- zinc blende MnTe: TM magnetization M 2.48 Bohr magnetons per atom
- FeHf$_3$Mn$_2$Sb$_6$ [P$\bar{3}$1m]: AM05 magnetization M 0.87 Bohr magnetons per atom